DFT results

Formula; Space group; Case; Functional; Remark; Result
monoclinic WO₃; P2₁/c, #14; substitutional Ti on the W site (Ti_W) (site 2 of 2), 1-in-8 replacement; r2SCAN meta-GGA; doubtful; total spin moment m_s of the cell 2 μ_B
Cd₄Hg₂Se₅Te; P3m1, #156; substitutional Ga on the Hg site (Ga_Hg) (site 2 of 2), 1-in-6 replacement; HSE06 hybrid DFT; doubtful; "total spin moment m_s of the cell 0.000 μ_B; maximum local spin moment 0.000 μ_B"